DFT results

We ran DFT-LDA on UMoB4 (Cmmm) and found that its calculated band gap is 0.00 eV.